tetragonal ordered Hg0.5Cd0.5Te (P-4m2, No. 115); HSEsol; V/N 33.9 A^3/atom
tetragonal Ga2CuAsTe2 (I-4m2, No. 119); r²SCAN; formation energy from the elements -0.36 eV atom⁻¹
NiAs-type BiRh; r2SCAN+rVV10 (remark: with most of the surface rearranged); elongation of the equilibrium morphology 1.21; flatness of the Wulff polyhedron 1; dominant facet family's share of the equilibrium crystal shape (ECS) area 76 %; average surface energy γ_avg of the Wulff particle 1.06 J m-2; energy of formation for a particle 5 nanometres in size -0.023 eV atom⁻¹; sphericity (Wulff construction) 0.93
orthorhombic AlCdCuTe3 (C222_1, No. 20); HSE06; V/N 30.1 A^3/atom
orthorhombic SnRh2Sb (Pmc2_1, No. 26); r²SCAN; V/N 18.6 A^3/atom
Ti15MoS32 (R-3m); r2SCANh; V/N 19.7 A^3/atom
cubic GaNiFe6N2 (Fm-3m, No. 225); r²SCAN; crystal density 7.55 g/cm3; formation energy ΔE_cp relative to the most competing phases 147 meV atom⁻¹; cohesive energy per atom 4.55 eV atom⁻¹; D(E_F) 0.92 per eV per atom
orthorhombic ZrPb2S4 (Pbam, No. 55); HSE06; calculated direct band gap 1.79 eV; calculated E_g^SOC 1.43 eV
Mn2CoGe5 (P-4n2); r²SCAN; crystal density 7.63 g/cm3; formation energy ΔE_cp relative to the most competing phases 199 meV atom⁻¹; cohesive energy per atom 3.75 eV atom⁻¹; D(E_F) 0.24 per eV per atom
BaUO4 (Pbcm); r2SCAN, of the electrons alone, at long wavelengths; refractive index anisotropy (Δn) 0.131; optical refractive index 2.095
tetragonal Cu3PbS4 (I-42m, No. 121); r²SCAN; crystal density 5.49 g/cm3; formation energy ΔE_cp relative to the most competing phases 48 meV atom⁻¹; cohesive energy per atom 3.63 eV atom⁻¹; D(E_F) 0.48 per eV per atom
SnSiO3 (P2/c); r2SCAN0; formation energy from the elements -2.35 eV atom⁻¹
La24LuIn7O48 (Cm); r2SCANh; formation energy from the elements -3.29 eV atom⁻¹
tetragonal bismuth oxyiodide (BiOI) (P4/nmm, No. 129); HSE06 (on a learned potential's structures, which DFT didn't relax again where its forces were small, with any size correction from that potential's own relaxations, and in HSE06's lattice) (remark: here with no correction for the supercell's size); O vacancy migration barrier along the lowest-energy path (HSE06) 0.61 eV
cubic iron mononitride (FeN) (F-43m, No. 216); r²SCAN; largest atomic magnetic moment 3.18 μB; J_s 0.00 T; energy of the lowest non-ferromagnetic order relative to the ferromagnetic state -275 meV per magnetic atom
Ca2MnPd7P3 (I-4m2); r²SCAN; K_0 128 GPa
(112) monoclinic Ga3Cu5La2 surface (Pm, No. 6); r²SCAN; surface energy σ 1.19 J m-2
tetragonal ordered Sr0.8Ca0.2O (I4/m, No. 87); HSE06; magnetic moment per atom 0.00 μB/atom
(110) monoclinic Ga2Pt2Ba surface (P2_1/c, No. 14); r²SCAN; r²SCAN adsorption energy E_ads of molecularly adsorbed H2 -0.09 eV
FeRh3 (I4/mmm); r²SCAN; formation energy from the elements -0.08 eV atom⁻¹
Y3Te4 (I4/mmm); r²SCAN; K_0 52 GPa
(112) tetragonal Ni5GeP surface (P4/mmm, No. 123), treated as non-magnetic; r²SCAN; surface energy σ 1.64 J m-2
tetragonal Ga2ZnSiP4 (I-42m, No. 121); r²SCAN; V/N 19.6 A^3/atom
tetragonal Zr3Sb (I-4, No. 82); r2SCAN+rVV10; crystal density 7.14 g/cm3; cohesive energy per atom 5.78 eV atom⁻¹; D(E_F) 0.596 per eV per atom
orthorhombic GaCdAgTe3 (C222, No. 21); HSE06; calculated bandgap 1.00 eV
TaCo2B2 (I4/mmm); r²SCAN; elongation of the equilibrium morphology 1; flatness of the Wulff polyhedron 1.05; dominant facet family's share of the equilibrium crystal shape (ECS) area 45 %; average surface energy γ_avg of the Wulff particle 3.191 J m-2; energy of formation for a particle 5 nanometres in size -0.262 eV atom⁻¹; sphericity (Wulff construction) 0.95
Hf2AuAl3 (R-3m), (02-21) surface; r²SCAN; surface energy σ 1.82 J m-2
tetragonal BeHgTe2 (I-42d, No. 122), arsenic substitutional on tellurium (As_{Te}); the study of a defect (r2SCAN+rVV10, against HSE06's band edges); defect formation energy at mid-gap under the most favorable growth conditions 0.06 eV
Ag2CuPS4 (I-4); r²SCAN; K_0 67 GPa
TiO (P-62m), (10-11) surface; RPBE; energy of hydrogen adsorption with the revised Perdew–Burke–Ernzerhof (RPBE) functional -0.76 eV
Sc3RhO6 (R-3), Mg on Sc's site; the study of a defect (r2SCAN, against HSE06's band edges, with one trapped carrier's self-interaction removed); defect formation energy at mid-gap under the most favorable growth conditions -0.31 eV; E_form (lowest-energy defect site, midgap E_F, growth conditions favouring the defect) -0.31 eV
cubic Ir3Th (Pm-3m, No. 221); r²SCAN; crystal density 19.03 g/cm3; formation energy ΔE_cp relative to the most competing phases 120 meV atom⁻¹; cohesive energy per atom 7.43 eV atom⁻¹; D(E_F) 0.58 per eV per atom